DFT results

Compound	Case	Theory	Remark	Result
amorphous InGaZnO4	Zn atom (with a share of the trapped electrons; neighbours O at 1.92, 2.08 and 2.19 Å; nearest metal Ga at 2.41 Å; 2.47 Å from the defect) at interstitial H (charge -1; as a hydroxyl; nearest metals Zn at 2.5 Å, Zn at 2.6 Å, In at 2.6 Å, In at 2.8 Å and Ga at 2.9 Å)	LAK on r2SCAN geometries	such values missed their lab check; a learned potential made the glass; metals trap two of the electrons, and in HSE06 such forms are almost never as stable as charge +1; includes a lasting rearrangement of the glass	quadrupole coupling C_Q of ⁶⁷Zn -28.8 MHz; field-gradient asymmetry η 0.43
amorphous In-Ga-Zn-O (In:Ga:Zn = 4:2:3)	Zn atom (bonded to 4 O; 2.64 Å from the defect) at an O vacancy holding one H (charge +1; as H on metal; the missing O was bonded to 3 In; nearest metals In at 2.0 Å, In at 2.5 Å, Zn at 2.8 Å, In at 2.9 Å and In at 3.3 Å)	LAK on r2SCAN geometries	such values missed their lab check; a learned potential made the glass	quadrupole coupling C_Q of ⁶⁷Zn 30.3 MHz